| formula | symmetry | system | functional | remark | result |
|---|---|---|---|---|---|
| GaAs | F-43m, no. 216 | shear displacement of 1/6[11-2] across the (111) slip plane, glide set, p = 10×10²⁰ cm⁻³ | LDA on r²SCAN geometries | not checked against measurements | unstable stacking fault energy (relaxed only along the normal) 1104 mJ/m²; fault energy after the whole slip (relaxed only along the normal) 48.9 mJ/m² |
| Ru | P6_3/mmc, no. 194 | shear displacement of 1/3[-12-10] across the (10-10) slip plane | DFT-r2SCAN | not checked against measurements | unstable stacking fault energy (relaxed only along the normal) 1213 mJ/m²; fraction of the slip at the energy's maximum (relaxed only along the normal) 0.4; greatest restoring stress (relaxed only along the normal) 18.41 GPa |
| Cu | Fm-3m, no. 225 | shear displacement of 1/2[1-10] across the (111) slip plane | LDA on r²SCAN geometries | not checked against measurements | unstable stacking fault energy (also relaxed sideways) 202 mJ/m² |
| ZnSe | F-43m, no. 216 | shear displacement of 1/6[11-2] across the (111) slip plane, glide set, εzz = −3% with z normal to the slip plane, energies as enthalpies at the resulting constant σzz | DFT-r2SCAN | not checked against measurements | unstable stacking fault energy (relaxed only along the normal) 822 mJ/m²; fraction of the slip at the energy's maximum (relaxed only along the normal) 0.5; greatest restoring stress (relaxed only along the normal) 11.79 GPa; fault energy after the whole slip (relaxed only along the normal) 29.1 mJ/m² |
| GaP | F-43m | slip by 1/6[11-2] on (111), in the glide set, with 10×10²⁰ free electrons per cm³ | LDA on r²SCAN geometries | not checked against measurements | unstable stacking fault energy (relaxed only along the normal) 1439 mJ/m²; fault energy after the whole slip (relaxed only along the normal) 29.5 mJ/m² |
| IrAl | Pm-3m, no. 221 | shear displacement of 1/2[1-11] across the (110) slip plane, 3% tensile strain normal to the plane, including the work done against the constant normal stress | LDA on r²SCAN geometries | not checked against measurements; the energy rises all the way to the end | unstable stacking fault energy (relaxed only along the normal) 984 mJ/m² |
| SiC | F-43m, no. 216 | shear displacement of 1/6[11-2] across the (111) slip plane, glide set, ε∥ = −2% (biaxial, in the slip plane, tension positive) | HSE06 on r²SCAN geometries | not checked against measurements | unstable stacking fault energy (relaxed only along the normal) 3463 mJ/m²; fault energy after the whole slip (relaxed only along the normal) -12.8 mJ/m² |
| TiAl | P4/mmm, no. 123 | shear displacement of 1/2[1-10] across the (111) slip plane, 3% tensile strain normal to the plane, including the work done against the constant normal stress | LDA on r²SCAN geometries | not checked against measurements | unstable stacking fault energy (relaxed only along the normal) 770 mJ/m² |
| Zr | P6_3/mmc, no. 194 | shear displacement of 1/3[-12-10] across the (10-10) slip plane, 3% compressive strain normal to the plane, including the work done against the constant normal stress | PBEsol on r²SCAN geometries | not checked against measurements | unstable stacking fault energy (relaxed only along the normal) 267 mJ/m² |
| InAs | F-43m, no. 216 | shear displacement of 1/2[1-10] across the (111) slip plane, shuffle set, 2% biaxial tensile strain in the slip plane | PBEsol on r²SCAN geometries | not checked against measurements | unstable stacking fault energy (also relaxed sideways) 703 mJ/m² |
| AlAs | F-43m, no. 216 | shear displacement of 1/2[1-10] across the (111) slip plane, shuffle-type slip, 2×10²⁰ h⁺/cm³ of free carriers | LDA on r²SCAN geometries | not checked against measurements | unstable stacking fault energy (relaxed only along the normal) 1049 mJ/m² |
| Pt | Fm-3m, no. 225 | shear displacement of 1/6[11-2] across the (111) slip plane, 3% tensile strain normal to the plane, including the work done against the constant normal stress | RPBE on r²SCAN geometries | not checked against measurements; the energy rises all the way to the end | unstable stacking fault energy (relaxed only along the normal) 196 mJ/m² |
| PbS | Fm-3m | slip by 1/2[1-10] on (110) | DFT-r2SCAN | not checked against measurements; the crystal is soft or unstable, so it depends on the cell's height | unstable stacking fault energy (relaxed only along the normal) 364 mJ/m²; fraction of the slip at the energy's maximum (relaxed only along the normal) 0.5; greatest restoring stress (relaxed only along the normal) 3.42 GPa |
| TiSi2 | P6_222, no. 180 | shear displacement of 1/3[11-20] across the (0001) slip plane, interlayer distance across the slip plane: 2.19 Å | DFT-r2SCAN | not checked against measurements | unstable stacking fault energy (also relaxed sideways) 1327 mJ/m²; fraction of the slip at the energy's maximum (also relaxed sideways) 0.28 |
| Ag | Fm-3m, no. 225 | shear displacement of 1/6[11-2] across the (111) slip plane, slip on the plane next to an existing intrinsic fault, twin nucleation | PBEsol on r²SCAN geometries | not checked against measurements | unstable stacking fault energy (relaxed only along the normal, relative to the perfect crystal) 134 mJ/m²; fault energy after the whole slip (relaxed only along the normal, relative to the perfect crystal) 27.5 mJ/m² |
| Be | P6_3/mmc, no. 194 | shear displacement of 1/3[-12-10] across the (10-11) slip plane | DFT-r2SCAN | not checked against measurements | unstable stacking fault energy (relaxed only along the normal) 1771 mJ/m²; fraction of the slip at the energy's maximum (relaxed only along the normal) 0.5; greatest restoring stress (relaxed only along the normal) 26.04 GPa |
| CuZn | Pm-3m, no. 221 | shear displacement of 1/2[11-1] across the (112) slip plane | PBEsol on r²SCAN geometries | not checked against measurements | unstable stacking fault energy (relaxed only along the normal) 460 mJ/m²; fault energy after the whole slip (relaxed only along the normal) 130 mJ/m² |
| Os | P6_3/mmc, no. 194 | shear displacement of 1/3[2-1-10] across the (0001) slip plane | LDA on r²SCAN geometries | not checked against measurements | unstable stacking fault energy (also relaxed sideways) 1375 mJ/m² |
| AlN | P6_3mc, no. 186 | shear displacement of 1/3[-1-123] across the (11-22) slip plane, interlayer distance across the slip plane: 1.01 Å | PBEsol on r²SCAN geometries | not checked against measurements | unstable stacking fault energy (relaxed only along the normal) 3720 mJ/m² |
| BAs | F-43m | slip by 1/2[1-10] on (111), in the glide set | LDA on r²SCAN geometries | not checked against measurements | unstable stacking fault energy (relaxed only along the normal) 6183 mJ/m² |
| Re | P63/mmc | slip by 1/3[1-100] on (0001) | PBEsol on r²SCAN geometries | not checked against measurements | unstable stacking fault energy (relaxed only along the normal) 741 mJ/m²; fault energy after the whole slip (relaxed only along the normal) 220 mJ/m² |
| CoAl | Pm-3m | slip by 1/2[1-11] on (110), under 2% tensile biaxial strain in the plane | DFT-r2SCAN | not checked against measurements | unstable stacking fault energy (relaxed only along the normal) 1620 mJ/m²; fraction of the slip at the energy's maximum (relaxed only along the normal) 0.64; greatest restoring stress (relaxed only along the normal) 18.00 GPa; fault energy after the whole slip (relaxed only along the normal) 1498 mJ/m² |
| Sn | I41/amd | slip by [001] on (010) | DFT-r2SCAN | not checked against measurements | unstable stacking fault energy (relaxed only along the normal) 275 mJ/m²; fraction of the slip at the energy's maximum (relaxed only along the normal) 0.5; greatest restoring stress (relaxed only along the normal) 2.77 GPa |
| Ti2AlN | P6_3/mmc, no. 194 | shear displacement of 1/3[2-1-10] across the (01-10) slip plane, interlayer distance across the slip plane: 0.86 Å | LDA on r²SCAN geometries | not checked against measurements | unstable stacking fault energy (relaxed only along the normal) 3205 mJ/m² |